First-principles data

We ran r²SCAN on Pd1 Rh1 Sc1 Zr1 in F-43m, cubic and found that its nearest neighbours (Sc–Pd) is 2.84 Å, its nearest neighbours (Sc–Rh) is 2.84 Å and its nearest neighbours (Zr–Rh) is 2.84 Å.
We ran r²SCAN on ScZrRuCu in P4mm and found that its nearest neighbours (Zr–Ru) is 2.76 Å and its nearest neighbours (Sc–Cu) is 2.82 Å.
When Co4 Fe3 Mn1 in Im-3m, cubic is calculated with r²SCAN, the nearest neighbours (Fe–Co) is 2.46 Å and the nearest neighbours (Mn–Co) is 2.46 Å.
We ran r2SCAN+rVV10 on Cl1 I2 Nb1 O1 in C2, monoclinic and found that its nearest neighbours (Nb–O) is 1.81 Å, its nearest neighbours (Nb–Cl) is 2.54 Å and its nearest neighbours (Nb–I) is 2.66 Å.
We ran r2SCAN+U on Cs2 F7 K1 V2 in I4/mmm, tetragonal and found that its nearest neighbours (V–F) is 2.06 Å, its nearest neighbours (K–F) is 2.91 Å and its nearest neighbours (Cs–F) is 2.98 Å.
When CsTaOCl4 in C2 is calculated with r2SCAN+rVV10, the nearest neighbours (Ta–O) is 1.81 Å, the nearest neighbours (Ta–Cl) is 2.37 Å and the nearest neighbours (Cs–Cl) is 3.40 Å.
When Ba1 Cu1 Ge1 in P-6m2, hexagonal is calculated with r²SCAN, the nearest neighbours (Cu–Ge) is 2.45 Å and the nearest neighbours (Ba–Cu) is 3.50 Å.
When Ti1 Zn3 Zr5 in P63/mcm, hexagonal is calculated with r²SCAN, the nearest neighbours (Zr–Zn) is 2.74 Å, the nearest neighbours (Ti–Ti) is 2.96 Å and the nearest neighbours (Zr–Zr) is 2.96 Å.
We ran r²SCAN on Ir1 Zn2 in Pnma, orthorhombic and found that its nearest neighbours (Ir–Zn) is 2.59 Å and its nearest neighbours (Zn–Zn) is 2.61 Å.
We ran r²SCAN on Ca2 P1 Pd6 in R-3m, rhombohedral and found that its nearest neighbours (Pd–P) is 2.30 Å and its nearest neighbours (Ca–Pd) is 2.95 Å.
We ran r²SCAN on Gd2Zn17 in P63/mmc and found that its nearest neighbours (Zn–Zn) is 2.52 Å and its nearest neighbours (Gd–Zn) is 3.04 Å.
We ran r²SCAN on Co1 Rh2 Ru1 in Pmmm, orthorhombic and found that its nearest neighbours (Rh–Rh) is 2.58 Å and its nearest neighbours (Co–Ru) is 2.63 Å.
When tohdite (Al5O7(OH)) is calculated with r²SCAN, the nearest neighbours (O–H) is 0.98 Å and the nearest neighbours (Al–O) is 1.80 Å.
When Co1 Ga1 Rh2 in Fm-3m, cubic is calculated with r²SCAN, the nearest neighbours (Rh–Co) is 2.57 Å and the nearest neighbours (Rh–Ga) is 2.57 Å.
When Ag1 Au1 Cl6 Rb1 in P1, triclinic is calculated with r2SCAN+rVV10, the nearest neighbours (Au–Cl) is 2.29 Å, the nearest neighbours (Ag–Cl) is 2.38 Å and the nearest neighbours (Rb–Cl) is 3.18 Å.
We ran r²SCAN on Al4 Ni1 Pt3 Sr2 in P-4m2, tetragonal and found that its nearest neighbours (Ni–Al) is 2.47 Å, its nearest neighbours (Pt–Al) is 2.47 Å and its nearest neighbours (Sr–Ni) is 3.28 Å.
We ran r2SCAN+rVV10 on K1 Na1 S2 Sn1 in C2/m, monoclinic and found that its nearest neighbours (Sn–S) is 2.43 Å, its nearest neighbours (Na–S) is 2.79 Å and its nearest neighbours (K–S) is 3.05 Å.
When BaPdIn in Pbcm is calculated with r²SCAN, the nearest neighbours (Pd–In) is 2.81 Å and the nearest neighbours (Ba–Pd) is 3.22 Å.
When Au2 Cu1 Sn1 Te4 in I-42m, tetragonal is calculated with r2SCAN+rVV10, the nearest neighbours (Cu–Te) is 2.55 Å, the nearest neighbours (Au–Te) is 2.70 Å and the nearest neighbours (Sn–Te) is 2.81 Å.
We ran r²SCAN on Cl1 O8 Si2 Sm3 in Pnma, orthorhombic and found that its nearest neighbours (Si–O) is 1.61 Å, its nearest neighbours (Sm–O) is 2.28 Å and its nearest neighbours (Sm–Cl) is 2.85 Å.
When Ti2Ir9Zn in P4/mmm is calculated with r²SCAN, the nearest neighbours (Ti–Ir) is 2.68 Å, the nearest neighbours (Ir–Ir) is 2.71 Å and the nearest neighbours (Ir–Zn) is 2.72 Å.
When Br3 Ca2 Eu1 Sb1 in P4/mmm, tetragonal is calculated with r2SCAN+rVV10, the nearest neighbours (Ca–Br) is 3.05 Å, the nearest neighbours (Ca–Sb) is 3.05 Å and the nearest neighbours (Eu–Br) is 3.05 Å.
We ran r²SCAN on Ca4 O9 Ta2 in P63/m, hexagonal and found that its nearest neighbours (Ta–O) is 1.88 Å and its nearest neighbours (Ca–O) is 2.28 Å.
When Rh2 Ru1 Ta3 in P4/mmm, tetragonal is calculated with r²SCAN, the nearest neighbours (Ta–Ru) is 2.72 Å and the nearest neighbours (Ta–Rh) is 2.78 Å.
We ran r2SCAN+U on Cl8 In1 Np1 Pb2 in P2/m, monoclinic and found that its nearest neighbours (Np–Cl) is 2.75 Å, its nearest neighbours (Pb–Cl) is 2.82 Å and its nearest neighbours (In–Cl) is 3.09 Å.
We ran r2SCAN+rVV10 on C14H18O10S2 in P-1, triclinic and found that its nearest neighbours (H–O) is 1.01 Å, its nearest neighbours (C–H) is 1.08 Å, its nearest neighbours (C–O) is 1.22 Å, its nearest neighbours (C–C) is 1.39 Å and its nearest neighbours (O–S) is 1.54 Å.
We ran r2SCAN+U on Fe1 O6 Rh2 in P-31m, trigonal and found that its nearest neighbours (Rh–O) is 1.96 Å and its nearest neighbours (Fe–O) is 2.03 Å.
When Ca3Pd3In in Cmcm is calculated with r²SCAN, the nearest neighbours (Pd–Pd) is 2.69 Å, the nearest neighbours (Pd–In) is 2.70 Å and the nearest neighbours (Ca–Pd) is 3.04 Å.
When geminite (CuHAsO4·H2O) is calculated with r2SCAN+rVV10, the nearest neighbours (H–O) is 0.97 Å, the nearest neighbours (As–O) is 1.66 Å and the nearest neighbours (Cu–O) is 1.92 Å.
When Cu1 F6 Fe1 in Fm-3m, cubic is calculated with r2SCAN+U, the nearest neighbours (Cu–F) is 1.88 Å and the nearest neighbours (Fe–F) is 1.90 Å.
We ran r²SCAN on Zr2Co3Cu in P63/mmc and found that its nearest neighbours (Co–Co) is 2.39 Å, its nearest neighbours (Co–Cu) is 2.53 Å and its nearest neighbours (Zr–Co) is 2.86 Å.
When CsCuNiCl6 in C2 is calculated with r2SCAN+U+rVV10, the nearest neighbours (Cu–Cl) is 2.20 Å, the nearest neighbours (Ni–Cl) is 2.32 Å and the nearest neighbours (Cs–Cl) is 3.39 Å.